Computed values

## hydroxylated (0001) slab of wurtzite ZnO (bridging OH: 5.6 nm⁻²), Cl atom (bonded to Zn of the surface) of the adsorbed product of the step O-SnCl3* + H2O → O-SnCl2(OH)* + HCl (earlier: SnCl4 binds at O-H and loses Cl as HCl), at a coverage of 0.92/nm²
r²SCAN+rVV10 results
remark: the slab has an unscreened polarization field; the product may have lower forms
distance from adsorbate Cl to the bonded surface Zn atom: 2.29 Å
height above the topmost non-hydrogen atom of the adsorbate-free surface: 1.0 Å